Computed values

Formula  Symmetry  System  Theory  Remark  Result  expt.
monoclinic ordered ZnVSe1.5S1.5  Pm  -  MACE-MPA-0 (machine-learned potential)  -  enthalpy of formation -0.65 eV atom⁻¹  -
MnAgCuAl  F-43m  +2% biaxial strain in the (001) plane, other dimensions held  r2SCAN  -  magnetization M 1.00 μ_B/atom  -
orthorhombic Sn3Si6C  Imm2  -0.5% equibiaxial strain in (001)  PBEsol  doubtful: the k-mesh, or the interpolation on it, may be too coarse  N(E) within ~0.2 eV of E_F 0.139 states/eV per atom  -
cubic palladium diselenide  -  at 2 gigapascals  r2SCAN  -  a 6.194 Å; theoretical density 7.388 g cm⁻³; ⟨d_NN⟩ 2.456 Å; shortest Se–neighbor distance in the first coordination shell 2.384 Å; longest Se–neighbour distance in the first coordination sphere 2.598 Å; volume strain ε_V -2.040 %  PdSe2 (distorted pyrite-type orthorhombic, Pbca) at ambient pressure: density = 6.77 g/cm³